HSE06 hybrid DFT gives Mg2FeO4 (magnesium iron oxide) [Fd-3m, #227] a largest magnitude of the magnetisation integrated over one Fe-centred atomic sphere of 3.56 Bohr magnetons. HSE06 hybrid DFT predicts that Fe4OF6 [P-1, #2] has a largest magnitude of the magnetisation integrated over one Fe-centred atomic sphere of 3.50 Bohr magnetons. HSE06 hybrid DFT gives KRa4F10 (potassium radium fluoride) [I4/m, #87] a largest magnitude of the magnetisation integrated over one F-centred atomic sphere of 0.12 Bohr magnetons. HSE06 hybrid DFT predicts that Mg2ScI6 (magnesium scandium iodide) [C2/m, #12] has a largest magnitude of the magnetisation integrated over one Sc-centred atomic sphere of 0.73 Bohr magnetons. HSE06 hybrid DFT gives SrLa7Cu4Sn4O24 [Pm, #6] a largest magnitude of the magnetisation integrated over one Cu-centred atomic sphere of 0.94 Bohr magnetons and a largest magnitude of the magnetisation integrated over one O-centred atomic sphere of 0.13 Bohr magnetons. HSE06 hybrid DFT gives Ni3OF5 [Amm2] a largest magnitude of the magnetisation integrated over one Ni-centred atomic sphere of 1.82 Bohr magnetons and a largest magnitude of the magnetisation integrated over one O-centred atomic sphere of 0.81 Bohr magnetons. HSE06 hybrid DFT gives CuMg(SeO3)2 [C2/m, #12] a largest magnitude of the magnetisation integrated over one Cu-centred atomic sphere of 0.73 Bohr magnetons. HSE06 hybrid DFT gives Sr2Ti2As2OF2 [I4/mmm, #139] a largest magnitude of the magnetisation integrated over one Ti-centred atomic sphere of 0.54 Bohr magnetons. HSE06 hybrid DFT predicts that AgInCl5 [C2/c] has a largest magnitude of the magnetisation integrated over one Ag-centred atomic sphere of 0.40 Bohr magnetons and a largest magnitude of the magnetisation integrated over one Cl-centred atomic sphere of 0.12 Bohr magnetons. HSE06 hybrid DFT predicts that MnHfCl6 (manganese hafnium chloride) [R-3, #148] has a largest magnitude of the magnetisation integrated over one Mn-centred atomic sphere of 4.50 Bohr magnetons. HSE06 hybrid DFT gives Fr2NaVF6 [C2/m] a largest magnitude of the magnetisation integrated over one V-centred atomic sphere of 1.56 Bohr magnetons. HSE06 hybrid DFT predicts that MgMn2O4 (magnesium manganese oxide) [Cm, #8] has a largest magnitude of the magnetisation integrated over one Mn-centred atomic sphere of 3.97 Bohr magnetons and a largest magnitude of the magnetisation integrated over one O-centred atomic sphere of 0.13 Bohr magnetons.